| formula | case | functional | remark | transition-state energy relative to that on the clean surface, both referenced to the gas phase [eV] |
|---|---|---|---|---|
| reaction Rh(cod)(Cp)* → Rh(Cp)* + cod* on Rh(211) precovered with 7.3 CO per nm² | 1.78 nm² cell, cod: 1,5-cyclooctadiene | r2SCAN+rVV10//rev-vdW-DF2 | the same calculation in rev-vdW-DF2 missed its lab check on clean surfaces' barriers; the barrier may be far too high, as the path may not begin at the reactant's lowest pose; DFT didn't follow the whole path; the slab's lower magnetic state isn't used; the clean surface's value is doubtful | 1.66 |
| reaction Ru(CH2CHCH2)2(cod)* → Ru(CH2CHCH2)(CH2CCH2)(cod)* + H* on Ru(0001) precovered with 7.5 O per nm² | 1.59 nm² cell, cod: 1,5-cyclooctadiene | optB88-vdW//rev-vdW-DF2 | the same calculation in rev-vdW-DF2 missed its lab check on clean surfaces' barriers; it binds differently on the clean surface | 0.40 |
| the reaction NiCp(NO)* → Ni(Cp)* + NO* on Si-terminated NiSi2(111) precovered with 5.2 CH3 per nm² | 1.15 nm² cell | r2SCAN+rVV10//rev-vdW-DF2 | the same calculation in rev-vdW-DF2 missed its lab check on clean surfaces' barriers; it binds differently on the clean surface | 0.64 |
| surface step Ir(acac)(CO)₂* → Ir(acac)(CO)* + CO* on Zn-precovered Ir(111) (15.5 Zn/nm²) | 1.61 nm² cell, acac: acetylacetonate | r2SCAN+rVV10//rev-vdW-DF2 | the same calculation in rev-vdW-DF2 missed its lab check on clean surfaces' barriers; it binds differently on the clean surface | 3.12 |
| elementary step HCOOH* → HCOO* + H* on C₆H₆-covered Mo(110) with 1.7 preadsorbed C₆H₆ per nm² | supercell area of 1.75 nm² | optB88-vdW//rev-vdW-DF2 | the same calculation in rev-vdW-DF2 missed its lab check on clean surfaces' barriers; the clean surface's cell may differ in width | -0.09 |
| SiH₂I–I bond-breaking step SiH₂I₂* → SiH₂I* + I* on Si-terminated TaSi₂(10-12) with 3.9 N(CH₃)₂ nm⁻² preadsorbed | supercell area of 1.53 nm² | optB88-vdW//rev-vdW-DF2 | the same calculation in rev-vdW-DF2 missed its lab check on clean surfaces' barriers; the layer rearranges into a higher form than its reference, and a lower one may exist; only an estimate, as no saddle converged; it binds differently on the clean surface | 1.19 |